Calculated properties

formula, space group, system, functional, remark, result
β-CuSe, -, "r2SCAN structure, axes a < b < c", PBEsol + Boltzmann transport with a constant relaxation time, the same calculation in r2SCAN missed its lab check on Hall coefficients for a constant mean free path; a component's sign depends on the scattering that is assumed; so anisotropic that a polycrystal's value can lie far from the mean, "ordinary Hall coefficient for B ∥ a and ωcτ ≪ 1 at 295 K (RH < 0 for electrons) -0.908 ×10⁻¹⁰ m³/C; 295 K ordinary Hall coeff. (low field, B along b, − for electrons, + for holes) 6.81 ×10⁻¹⁰ m³/C; ordinary part of the weak-field Hall coefficient at 295 K for H//c (RH < 0 if electron-like) 7.97 ×10⁻¹⁰ m³/C; ordinary RH at 295 K (low-field limit, directional average, negative if electron-like) 4.62 ×10⁻¹⁰ m³/C"
monoclinic HfO2, -, "Hf self-interstitial (Hf_i), net spin 1 μB at charge +1 and 0 μB at charge 0, in a metastable form at charge +1", HISS, the host also self-traps holes; such values missed their lab check, "classical (Franck-Condon) emission energy for radiative hole capture at charge 0 4.59 eV; vertical valence-band-to-defect transition energy, initial charge +1 6.20 eV"
reaction Rh(acac)(CO)2* → Rh(CH3C(O)CHC(CH2)O)(CO)2* + H* on Rh(111) precovered with 5.7 NH per nm², -, "1.57 nm² cell, acac: acetylacetonate", RPBE//rev-vdW-DF2, "the barrier may be too high, as the path starts above the reactants' lowest state", "activation energy from the adsorbed reactant 1.64 eV; transition-state energy relative to the gas-phase reactant 1.45 eV; ETS(covered) − ETS(clean), both relative to the gas phase 1.70 eV"
Y-doped tetragonal (P42/nmc) Hf0.5Zr0.5O2 with Y on 6.25% of cation sites and compensating vacancies on 1.56% of O sites, -, "stress-free, one quasi-random Hf15Zr15Y2O63 cell", PBEsol, the same calculation in r2SCAN+rVV10 missed its lab check, "energy difference from the polar Pca2_1 phase, E − E(Pca2_1) 18.1 meV per formula unit"
gaseous GeMe2(tBu)⁺, -, "singlet, cation of: (tert-butyl)dimethylgermanium", ωB97X-D3(BJ), -, E_ZPE 5.304 eV
"amorphous mixed oxide of indium, gallium and zinc in the atomic proportions 2:1:3", -, "O atom (bonded to 2 In and 1 Zn; 2.09 Å from the defect) at interstitial H (charge -1; as a hydroxyl; nearest metals Zn at 2.5 Å, Zn at 2.5 Å, Zn at 2.6 Å, In at 2.7 Å and In at 2.7 Å)", r2SCAN, "such values missed their lab check; a learned potential made the glass; metals trap two of the electrons, and in HSE06 such forms are almost never as stable as charge +1; includes a lasting rearrangement of the glass", ¹⁷O quadrupolar coupling constant C_Q -5.86 MHz; quadrupolar asymmetry parameter ηQ 0.50
amorphous InGaZnO4 of low density (5.24 g/cm³), -, "In atom (neighbours O at 2.10, 2.15, 2.18, 2.27 and 2.33 Å; nearest metal Ga at 2.92 Å; 2.03 Å from the defect) at an O vacancy (charge +1; the missing O was bonded to 2 In and 1 Zn; nearest metals In at 2.0 Å, In at 2.0 Å, Zn at 2.2 Å, Zn at 3.1 Å and Ga at 3.1 Å)", r2SCAN, a learned potential made the glass; this form is never the stable one in HSE06, l = 0 component of the spin population in the atom's PAW augmentation sphere 0.032 electrons; p-orbital spin population in the atom's PAW sphere 0.028 electrons; on-site d spin population (PAW sphere) 0.006 electrons
the gas-phase reaction Co(MeCp)(cod) + H2 → CoH(cod) + MeCpH, -, "cod: 1,5-cyclooctadiene", ωB97M(2)//PBE0-D3(BJ), not checked against measurements; far from the other functionals; a ground state's spin is unsure, reaction enthalpy at 298 K 408.9 kJ/mol
AlRu, Pm-3m, Co substitutional on Al (CoAl), PBEsol on r2SCAN geometries, not checked against measurements, "Co impurity formation energy, referenced to bulk Co and bulk Al 2.02 eV"
LiAl3, Pm-3m, "Al self-interstitial (Al_i), Al-Al dumbbell on Al's site, oriented about ⟨001⟩", PBEsol + dilute-defect thermodynamics, not checked against measurements, "effective defect formation energy E_f,eff from the local Arrhenius slope of concentration at 300 °C, stoichiometric compound 2.56 eV; apparent activation energy of defect formation at 300 °C for a 0.2 at.% Al excess 2.55 eV; apparent activation energy of defect formation at 300 °C for a 0.2 at.% Li excess 2.58 eV"
amorphous SiO2 surface with OH at an areal density of 4.1 nm⁻², -, "Mo atom (in C12H31MoN4; bonded to 4 N, and to O of the surface) of reacted Mo(NtBu)2(NMe2)2 (turned into C12H31MoN4 (with H from the slab, on O)), coverage 0.34 per nm²", r2SCAN ΔSCF on r2SCAN+rVV10 geometries, "not checked against measurements; one small patch, and a learned potential made the glass; the surface is metastable, as it has a lower form; other products may be lower; less sure for a transition metal in a compound", core-level Mo 3d5/2 binding-energy shift (relative to Mo bonded to 4 N in gaseous Mo(NtBu)2(NMe2)2) 0.60 eV; initial-state part of the Mo 3d5/2 shift (relative to Mo bonded to 4 N in gaseous Mo(NtBu)2(NMe2)2) 1.14 eV; final-state (screening) part of the Mo 3d5/2 shift (relative to Mo bonded to 4 N in gaseous Mo(NtBu)2(NMe2)2) -0.54 eV
β-Ga2O3, -, "vacancy-mediated B diffusion on the Ga sublattice, path: the lowest for long-range travel along one line, charge -3", r2SCAN, a rival form or path lies close; not checked against measurements, migration barrier at a hydrostatic volumetric strain of -1.5% 2.119 eV; migration barrier at a hydrostatic volumetric strain of +1.5% 2.147 eV; activation energy for migration under -2% biaxial strain in the (001) plane 2.158 eV; activation energy for migration under +2% biaxial strain in the (001) plane 2.066 eV; hopping barrier at ε = -1% under uniaxial stress σ ∥ [100] 2.137 eV; hopping barrier at ε = +1% under uniaxial stress σ ∥ [100] 2.127 eV
bare Pt(111), -, "tetrakis(tert-butoxo)hafnium adsorbed, 1.67 nm² cell", r2SCAN+rVV10, its electronic state is in doubt, "molecular E_ads, negative for exothermic adsorption -2.79 eV"
"amorphous mixed oxide of indium, gallium and zinc in the atomic proportions 4:1:1", -, "In atom (bonded to 5 O; 2.50 Å from the defect) at interstitial H (charge +1; as a hydroxyl; nearest metals In at 2.5 Å, In at 2.6 Å, In at 2.8 Å, Ga at 3.1 Å and In at 3.1 Å)", HSE06 on r2SCAN geometries, "such values missed their lab check, which had only other elements; a learned potential made the glass", ¹¹⁵In quadrupole coupling C_Q (eQV_zz/h) 87 MHz
Al/Sc-terminated Al3Sc(111) surface with adsorbed CpAl(N(CH3)2)2, -, -, detailed balance with unit sticking on optB88-vdW//rev-vdW-DF2, the same calculation in rev-vdW-DF2 missed its lab check on binding energies, lg(k_des/s⁻¹) at T = 200 °C -2.9; lg(k_des/s⁻¹) at T = 300 °C 1.2; lg(k_des/s⁻¹) at T = 400 °C 4.0
the reaction MoH2Cp2* → MoH2(cyclo[CCHCHCHCH])(Cp)* + H* on Si-terminated tetragonal MoSi2(112) precovered with 15.7 Si per nm², -, 1.65 nm² cell, harmonic transition-state theory on r2SCAN+rVV10//rev-vdW-DF2, "the same calculation in rev-vdW-DF2 missed its lab check on clean surfaces' barriers; the barrier may be far too high, as the path may not begin at the reactant's lowest pose; the surface itself rearranges; the layer rearranges into a lower form than its reference; the search may have missed a lower arrangement of the layer; the layer is metastable; may be too fast, as any rise to the separated fragments isn't counted", log10 of the reactive sticking probability at 300 °C -4.9
H12Si108 model of a-Si:H with 10% H, -, "reaction Si-Si + HF → Si-F + H-Si of one molecule with one Si-Si bond, at one 2.45 Å bond picked for a low transition state, with the attacked Si bonded to 4 Si, and the leaving Si to 4 Si at angles of 102°, 114° and 118° to the bond", r2SCAN on r2SCAN+rVV10 geometries, the same calculation in r2SCAN+rVV10 missed its lab check on reaction energies; a learned potential made the glass; some cells of the glass have a lower form, "energy of reaction from the separated gas molecule and glass, negative when energetically favored -0.72 eV"
TaN, P-6m2, "migration of the C interstitial, at rest C takes a site of N and pushes that atom out, in the fastest direction, within the (001) plane, under 1 bar each of CH4 and H2, as if the solution stayed dilute and no compound formed", r2SCAN+rVV10 + harmonic transition-state theory on rescaled r2SCAN geometries and vibrations, not checked against measurements; a lower path may have been missed, log₁₀ of the permeability Φ (atoms m⁻¹ s⁻¹) at 100 °C -100.6; log₁₀ of the permeability Φ (atoms m⁻¹ s⁻¹) at 400 °C -43.2; log₁₀ of the permeability Φ (atoms m⁻¹ s⁻¹) at 800 °C -16.4
"amorphous mixed oxide of indium, gallium and zinc in the atomic proportions 5:1:3", -, "O atom (bonded to 3 In; 3.47 Å from the defect) at an O vacancy (charge 0; the missing O was bonded to 3 In; nearest metals In at 2.0 Å, Zn at 2.2 Å, In at 2.4 Å, In at 2.5 Å and In at 2.9 Å)", LAK on r2SCAN geometries, such values missed their lab check; a learned potential made the glass; the structure isn't a minimum in HSE06; it may ionize in a larger cell, ¹⁷O quadrupolar coupling constant C_Q 4.28 MHz
Si–O bond-breaking step in the wet etching of SiO2 (modeled by the Si(OH)3-OSi(OH)3 cluster) by aqueous HF with H3PO4, -, "3 further explicit waters, etchant at 1 mol/L, its parts already together, associative path", PBE0-D3(BJ)/SMD//B3LYP-D4, this method missed its lab check, "G_rel of the reactant complex (RC) at 25 °C, with the infinitely separated reactants set to zero 7.0 kJ/mol; Gibbs free energy of the first transition state (Si-F bond formation and H transfer) relative to the separated reactants at 25 °C 54.4 kJ/mol; G(first intermediate, adduct) − G(separated reactants) at 25 °C 29.7 kJ/mol; Gibbs free energy of the second intermediate (adduct) relative to the separated reactants at 25 °C 30.9 kJ/mol; free energy at 25 °C of the third activated complex (cleavage of the Si-O bond) with the separated reactants taken as zero 38.5 kJ/mol; Gibbs free energy of the product complex relative to the separated reactants at 25 °C -3.9 kJ/mol"
Ir(acac)(CO)(ads) on Ir(111), -, acac: acetylacetonate, rev-vdW-DF2, -, shortest iridium-iridium bond from adsorbate to surface 2.52 Å; minimum bond length from adsorbed-species carbon to surface iridium 2.00 Å; maximum C-C bond length within the adsorbate 1.50 Å; maximum Ir–O bond distance in the adsorbate 2.08 Å; maximum C–O bond distance in the adsorbate 1.31 Å; r(Ir–C) within the adsorbate 2.01 Å
CoSi2, Fm-3m, off-center substitutional O at the Si site, r2SCAN, not checked against measurements, "formation energy relative to the most stable O site in the extreme Co-rich limit, where a native defect has zero formation energy 1.64 eV; formation energy relative to the most stable O site in the extreme Si-rich limit, where a native defect has zero formation energy 2.84 eV; ΔEf relative to the most stable O site (midpoint chemical potentials) 2.14 eV"
the reaction SiClF* → SiCl* + F* on Si-terminated TaSi2(10-12), -, -, rev-vdW-DF2, this method missed its lab check; the surface itself rearranges, activation energy from the adsorbed reactant 0.35 eV
clean W(110), -, "tetraisopropoxohafnium adsorbed on a full inhibitor layer of aniline (bound by aniline → C6H6N* + ½ H2; 2.0 per nm²), less one molecule per cell,, 1.48 nm² cell", r2SCAN+rVV10, not checked against measurements, "molecular E_ads, negative for exothermic adsorption -3.41 eV"
Ru, P63/mmc, "atomic fluorine adsorbed on the (0001) surface, unreconstructed, with the B step (close-packed, with a triangular microfacet), on the vicinal (01-19) surface with terraces 10.5 Å wide on average, between A and B steps in turn, one F per 8.1 Å of step, with F in the terrace's middle, in an hcp hollow, bonded to 3 Ru of the terrace", PBEsol, not checked against measurements, relative energy ΔE with respect to the most favorable terrace site 0.12 eV
first transition state in the aqueous cleavage of the Si-O bond of SiF3-OSiH3 (a cluster model of SiO2) by water (helped by H2PO4⁻), -, "3 further explicit waters, etchant at 1 mol/L, associative path; at this point: Si-O forms", ωB97M-V/SMD//B3LYP-D4, -, Si–O(leaving group) Wiberg bond index 0.76; intrinsic atomic orbital (IAO) charge on the Si center 2.07 e; partial charge on the leaving oxygen from intrinsic atomic orbital analysis -1.02 e; WBI of the forming Si–O bond 0.23
Si dangling bond (backed by two O and one Ge) with added Cl near the interface of SiO2 on Ge(001), -, 1.1 Å into the amorphous SiO2 from interface 2, r2SCAN, "one site in one model; the site was built around H, so may be tight; a lower structure may be missing; not checked against measurements", binding energy relative to an isolated Cl atom with the Fermi level at the Ge valence band maximum (positive = bound) 3.44 eV; binding energy relative to an isolated Cl atom with the Fermi level at Ge midgap (positive = bound) 3.57 eV; energy required to remove Cl as a free atom with EF at the bottom of the Ge conduction band 3.70 eV
otherwise clean Si(001)-2×1 in which one Sb atom sits in the nearest like top site that has no bond to the site, -, "reaction H* + H* → H2(g) (recombinative desorption) at neighbouring atoms of two dimers in one row (Si-H and Si-H), 2.36 nm² cell", r2SCAN+rVV10, this method missed its lab check on barriers; a bare dimer is flat rather than buckled in some state, activation energy 2.28 eV; barrier for the back reaction of the adsorbed products 0.13 eV
bimolecular gas-phase abstraction step CH3 + WOF4 → CH3F + WOF3, -, -, transition-state theory with Eckart tunneling on r2SCAN-D4//ωB97X-D3(BJ), not checked against measurements; strong spin-orbit coupling is left out, log10(k∞/cm³ molecule⁻¹ s⁻¹) at 100 °C -23.2; log10(k∞/cm³ molecule⁻¹ s⁻¹) at 200 °C -20.6; log10(k∞/cm³ molecule⁻¹ s⁻¹) at 300 °C -19.1; log10(k∞/cm³ molecule⁻¹ s⁻¹) at 400 °C -18.0
reaction CuHF(g) + e⁻ → CuH(g) + F⁻(g), -, -, ωB97M-V//ωB97X-D3(BJ), not checked against measurements, 0 K thermochemical threshold energy 0.01 eV
"free-standing (112)-oriented anatase TiO2 film (I41/amd, 6 cation layers thick)", -, with 2 H2O taken up on each face per 29 Å² cell, r2SCAN on r2SCAN+rVV10 geometries, not checked against measurements; sensitive to the arrangement of H, absolute difference in E_vac between the top and bottom surfaces 0.01 eV
"Gd,Sc-codoped polar orthorhombic (Pca2_1) HfO2 with Gd on 3.12% and Sc on 3.12% of the cation sites and compensating vacancies on 1.56% of the O sites", -, "stress-free, one quasi-random Hf30GdScO63 cell, single domain, axis 1 the long one and 3 along the polarization as counted from fluorite", HSE06, not checked against measurements, elastic stiffness constant C11 362 GPa; elastic stiffness constant C22 404 GPa; elastic stiffness constant C33 404 GPa; elastic stiffness constant C23 132 GPa; elastic stiffness constant C13 107 GPa; elastic stiffness constant C12 141 GPa